Calculated properties

optB88-vdW//rev-vdW-DF2 gives the surface reaction Hf(NH)Br₃(ads) → Hf(HBr)NBr₂(ads) on HfN(100) with Hf/N termination (remark: the same calculation in rev-vdW-DF2 missed its lab check) an intrinsic activation energy of the surface step, from the adsorbed reactant of 3.28 eV. rev-vdW-DF2 predicts that the reaction AlH(iPr-amd)* → AlH* + iPr-amd* on Al/Cu-terminated η2-CuAl(001) (axes b < c < a) (iPr-amd: N,N'-diisopropylacetamidinate) (remark: this method missed its lab check; the barrier may be far too high, as the path may not begin at the reactant's lowest pose) has an intrinsic activation energy of the surface step, from the adsorbed reactant of 0.95 eV. rev-vdW-DF2 gives Al(C₂H₅)₂F(a) → Al(C₂H₅)₂(a) + F(a) on RuAl(110)-Al/Ru (remark: this method missed its lab check; the top lies below the separated reactants or products) an intrinsic activation energy of the surface step, from the adsorbed reactant of 0.49 eV and a transition-state energy referenced to the vapour-phase reactant of -1.56 eV. optB88-vdW//rev-vdW-DF2 gives the reaction Ni(cyclo[CCHCHCHCH])(Cp)* → Ni(Cp)* + cyclo[CCHCHCHCH]* on Ni/Si-terminated NiSi(010) (axes b < a < c) (remark: the same calculation in rev-vdW-DF2 missed its lab check; an adsorbate's ring lies on the surface, and has nearly left its metal; the surface itself rearranges; the barrier may be far too high, as the path may not begin at the reactant's lowest pose) an intrinsic activation energy of the surface step, from the adsorbed reactant of 0.47 eV. RPBE//rev-vdW-DF2 gives the reaction HCl* → Cl* + H* on Si-terminated Mo₃Si(110) precovered with 8.9 C per nm² (1.35 nm² cell) (remark: the surface itself rearranges; may include a further rebuilding of the surface) an intrinsic activation energy of the surface step, from the adsorbed reactant of 0.44 eV and an E_TS − E(separately adsorbed products) of 2.15 eV. r2SCAN+rVV10//rev-vdW-DF2 gives SiH₃Cl* → SiH₂Cl* + H* on Si-terminated IrSi(011) (b < a < c) with 19.1 Ir nm⁻² preadsorbed (1.57 nm² cell) (remark: the same calculation in rev-vdW-DF2 missed its lab check on clean surfaces' barriers; it may split as it lands; the saddle is mainly another motion than the bond's breaking) an intrinsic activation energy of the surface step, from the adsorbed reactant of 0.13 eV. optB88-vdW//rev-vdW-DF2 predicts that TiBr(ad) → Ti(ad) + Br(ad) on the Al-terminated Al₃Ti(110) slab pre-dosed with 5.7 Al(CH₃) per nm² (1.4 nm² cell) (remark: the same calculation in rev-vdW-DF2 missed its lab check on clean surfaces' barriers; the layer rearranges into a lower form than its reference; the layer has a lower arrangement that the search missed; the barrier may be too high, as the path starts above the reactants' lowest state; the saddle has no imaginary mode on a rigid slab; counts from the reactant's rearranged layer; the top may be too high, as its layer is in a higher form than the reactant's; the search may have missed a lower arrangement of the layer) has an intrinsic activation energy of the surface step, from the adsorbed reactant of 1.41 eV. r2SCAN+rVV10//rev-vdW-DF2 gives the reaction Ta(Cp)* → Ta(cyclo[CCHCHCHCH])* + H* on Si-terminated TaSi2(10-12) precovered with 11.8 Si per nm² (1.53 nm² cell) (remark: the same calculation in rev-vdW-DF2 missed its lab check on clean surfaces' barriers) an intrinsic activation energy of the surface step, from the adsorbed reactant of 2.26 eV, an E_TS − E(separately adsorbed products) of 2.13 eV and a ΔE_TS relative to the clean surface (gas-phase reference for both) of -0.03 eV. optB88-vdW//rev-vdW-DF2 predicts that the reaction CH2OH* → CHOH* + H* on Ir(100) (remark: the same calculation in rev-vdW-DF2 missed its lab check; the saddle is mainly another motion than the bond's breaking) has an intrinsic activation energy of the surface step, from the adsorbed reactant of 0.35 eV. rev-vdW-DF2 gives *CHCHCHCHCC → *CCHCHCHCC + *H over Rh(100) (remark: this method missed its lab check) an intrinsic activation energy of the surface step, from the adsorbed reactant of 0.63 eV. rev-vdW-DF2 gives the reaction Co(CO)₃(NO)* → Co(CO)₂(NO)* + CO* on the Co/Si termination of CoSi(100) precovered by CH₃ at 5.1 per nm² (1.17 nm² cell) (remark: this method missed its lab check on clean surfaces' barriers; the surface itself rearranges; the layer rearranges into a higher form than its reference, and a lower one may exist; an adsorbed state may be short-lived; the barrier may be too high, as the path starts above the reactants' lowest state) an intrinsic activation energy of the surface step, from the adsorbed reactant of 0.84 eV. optB88-vdW//rev-vdW-DF2 predicts that the reaction N2H4* → NH2NH* + H* on Ru(10-15) precovered with 1.2 dmbd per nm² (1.69 nm² cell, dmbd: 2,3-dimethylbutadiene) (remark: the same calculation in rev-vdW-DF2 missed its lab check on clean surfaces' barriers) has an intrinsic activation energy of the surface step, from the adsorbed reactant of 0.66 eV and an E_TS − E(separately adsorbed products) of 1.18 eV.